First-principles data

At the PBEsol + Boltzmann transport with a constant mean free path level, SnPt2Y in P6_3/mmc (r²SCAN geometry) (remark: the same calculation in r2SCAN missed its lab check; so anisotropic that a polycrystal's value can lie far from the mean) shows an ordinary low-field Hall coefficient RH for B ∥ a at 295 K (negative for electrons) of 1.93 ×10⁻¹⁰ m³/C, a RH (ordinary, B → 0, B ∥ c, T = 295 K, negative if electron-like) of 4.49 ×10⁻¹⁰ m³/C and an ordinary RH at 295 K (low-field limit, directional average, negative if electron-like) of 2.78 ×10⁻¹⁰ m³/C.

At the r²SCAN level, a Si dangling bond (backed by two Si and one O) near the interface of SiO2 on Si(001) (model 3) (0.7 Å into the Si from interface 2, total charge +1, reaction: Si-H + H on an anion → bare Si + H2) (remark: one path at one site in one model; the H2 is bound to the site; only H's modes are counted; the same calculation in HSE06 missed its lab check) shows a zero-point energy of the transition state minus that of the reactant state, with hydrogen of -0.100 eV, a ΔZPE of the forward barrier for D of -0.071 eV, a ZPE(transition state) − ZPE(final state) for hydrogen of -0.013 eV, a zero-point vibrational energy correction to the reverse activation barrier, deuterium isotope of -0.009 eV, a ZPE correction to the reaction energy (H) of -0.087 eV and a ΔZPE of reaction for D of -0.062 eV.

At the r²SCAN level, an In atom (bonded to 5 O and 1 H; to 5 O without the defect; 2.29 Å from the defect) at an O vacancy holding one H (charge +1; as H on metal; the missing O was bonded to 4 In; nearest metals In at 2.0 Å, In at 2.3 Å, In at 2.4 Å, In at 2.4 Å and In at 3.4 Å) in amorphous mixed oxide of indium, gallium and zinc in the atomic proportions 3:1:2 (remark: such values missed their lab check, which had only other elements; a learned potential made the glass; the structure isn't a minimum in HSE06; includes a lasting rearrangement of the glass) shows a ¹¹⁵In quadrupolar coupling constant C_Q of -169 MHz and an EFG asymmetry parameter η of 0.39.

According to r²SCAN+rVV10, an M-phase (P21/c) ZrO2 (-111) film with 5 layers of metal ions and vacuum on both sides (double-sided NH3 adsorption, 1 per side per 44 Å² cell) (remark: not checked against measurements; sensitive to the arrangement of H; the k-mesh can miss a band edge) has an average ionization potential of the two surfaces of 5.53 eV, an E_vac − E_CBM averaged over both faces of 1.43 eV and a computed bandgap energy (counting any surface states) of 4.10 eV.

At the GGA-PBEsol level, the complex formed by substitutional Si and a lattice vacancy in cubic diamond (C) (in the lowest-lying minimum on its diffusion path) (remark: the same calculation in r2SCAN missed its lab check) shows a P_min (q = -2, EF at VBM), lowest principal value of the elastic dipole tensor Pij (P > 0 for expansion) of -22.9 eV, an intermediate principal value of the elastic dipole tensor (positive = expansive) for charge state -2, Fermi level at the VBM of 24.2 eV and a largest principal value of the elastic dipole tensor in charge state -2 with the Fermi level at the VBM (positive for lattice expansion) of 24.2 eV.

At the HSE level, tetragonal HfO2 in P42/nmc with Al at 6.25% and Sc at 6.25% of the cation sites and O vacancies at 3.12% of the O sites for charge neutrality (fully relaxed, single Hf28Al2Sc2O62 SQS) (remark: not checked against measurements; the tetragonal cell is distorted, and is tetragonal only on average) shows a computed bandgap energy (counting any defect levels) of 6.01 eV.

According to optB88-vdW//rev-vdW-DF2, RuO(PhEt) adsorbed on Ru(10-11) (PhEt: ethylbenzene) (remark: the same calculation in rev-vdW-DF2 missed its lab check) has a formation energy relative to Ru(s), CH4(g), H2O(g) and H2(g) of 5.49 eV.

According to DD-r²SCAN, a substitutional Ni impurity at the Si site in zinc-blende SiGe (ordered compound, not a random alloy, M_tot(q = 0) = 2 μB, M_tot(q = -1) = 1 μB) (remark: the same atoms are lower as another defect; the spin is unsure; such values missed their lab check) has a Franck–Condon relaxation energy in charge state 0 after a vertical transition from charge state -1 of 0.15 eV, a HR factor, q = 0, starting at the q = -1 geometry of 12, a ħΩ (charge 0, 0/-1 configuration coordinate) of 13 meV, a Franck–Condon relaxation energy in charge state -1 after a vertical transition from charge state 0 of 0.06 eV, a HR factor, q = -1, starting at the q = 0 geometry of 4.3 and a ħΩ (charge -1, 0/-1 configuration coordinate) of 13 meV.

At the PBEsol on rescaled r²SCAN geometries level, the Al_Cu + C_i defect complex in Cu in Fm-3m (supercell of 108 sites, pair distance 4.04 Å, 1 shared host neighbour, C with 6 neighbouring Cu) (remark: not checked against measurements; may not be converged with the k-mesh) shows a pair binding energy (positive when binding is favorable) of 0.007 eV.

According to ωB97M-V/SMD//B3LYP-D4, the transition state in the aqueous cleavage of the Ga-O bond of Ga(OH)2(H2O)-OSn(OH)3 (a cluster model of an oxide of In, Ga, Zn or Sn, such as IGZO or ITO) by OH⁻ (3 further explicit waters, etchant at 1 mol/L, hydrolysis; at this point: Ga-O breaks) has a Ga(central)–O(leaving) Wiberg index of 0.13, a charge of the central Ga in Knizia's intrinsic atomic orbital scheme of 1.32 e and an IAO partial charge of the leaving oxygen atom of -0.89 e.

At the rev-vdW-DF2 level, the AlH dissociation step on Al-terminated Al3Ti(110) (AlH(a) → Al(a) + H(a)) (remark: this method puts whole depositions too far uphill) shows a ΔE_rxn (species adsorbed separately) of 0.04 eV.

At the RPBE on r²SCAN geometries level, a substitutional W impurity at the Ti site in TiSi2 in Fddd (remark: not checked against measurements) shows a solution energy of W relative to bulk W and bulk Ti of 0.53 eV.